HSE06+D3 run on In3Ga3S2Te4 [Cm] finished: average layer-to-layer distance = 7.904 Å